Computed values

CaAl2Te4 (Cccm); DFT-LDA; V/N: 30.0 Å^3/atom